Computed values

## BiMn7O12 [Cm], neutral O vacancy (site 4 of 8), supercell size: 40 atoms
r2SCAN meta-GGA results
D(E) averaged from about 0.4 eV below to about 0.4 eV above EF: 0.183 states/eV per atom
spin polarisation in the vicinity of the Fermi level: 80.93 %
net spin magnetic moment per cell: 56 μ_B
maximum atom-resolved spin moment: 4.002 μ_B

## HfTiMoNi [F-43m], neutral Ni-on-Ti antisite, 32-atom cell
DFT (PBEsol) results
D(E) averaged from about 0.4 eV below to about 0.4 eV above EF: 0.758 states/eV per atom

## SnTe2 [P-3m1]
DFT (PBEsol) results
D(E) averaged from about 0.4 eV below to about 0.4 eV above EF: 0.574 states/eV per atom

## YV4Fe8 [I4/mmm], neutral Fe vacancy (site 1 of 2), supercell size: 26 atoms
DFT (PBEsol) results
remark: doubtful
D(E) averaged from about 0.4 eV below to about 0.4 eV above EF: 1.206 states/eV per atom
spin polarisation in the vicinity of the Fermi level: -3.75 %
net spin magnetic moment per cell: 13.18 μ_B
maximum atom-resolved spin moment: 1.488 μ_B

## NbVMo6 [Amm2], Hf at the Nb position, 1 in every 4 substituted
DFT-LDA results
D(E) averaged from about 0.4 eV below to about 0.4 eV above EF: 0.565 states/eV per atom

## YCuAl2 [C2/m], neutral Cu vacancy (site 2 of 2), supercell size: 36 atoms
r2SCAN meta-GGA results
D(E) averaged from about 0.4 eV below to about 0.4 eV above EF: 0.512 states/eV per atom

## MgSc2Pd4Sn [R-3m], neutral Sn vacancy, supercell size: 32 atoms
r²SCAN+SOC results
D(E) averaged from about 0.4 eV below to about 0.4 eV above EF: 0.491 states/eV per atom

## LaGa3 [P63/mmc]
DFT-LDA results
D(E) averaged from about 0.4 eV below to about 0.4 eV above EF: 0.325 states/eV per atom

## Ti7Co3 [P63mc], neutral Ti vacancy (site 1 of 3), 40-atom cell
HSE06 hybrid DFT results
D(E) averaged from about 0.4 eV below to about 0.4 eV above EF: 0.722 states/eV per atom

## A15 V3Pt, Fe at the vanadium position, 1 in every 24 substituted
OFR2 results
D(E) averaged from about 0.4 eV below to about 0.4 eV above EF: 1.152 states/eV per atom
spin polarisation in the vicinity of the Fermi level: -0.08 %
net spin magnetic moment per cell: 3.165 μ_B
maximum atom-resolved spin moment: 2.075 μ_B

## Y4As2PSb [Cmmm]
DFT (PBEsol) results
D(E) averaged from about 0.4 eV below to about 0.4 eV above EF: 0.155 states/eV per atom
excess enthalpy over a mechanical mixture of Cmmm Y4As3Sb and Cmmm Y4P3Sb: -8.794 meV atom⁻¹

## Nb5WPtAl [Pmm2]
r²SCAN+rVV10 results
D(E) averaged from about 0.4 eV below to about 0.4 eV above EF: 1.095 states/eV per atom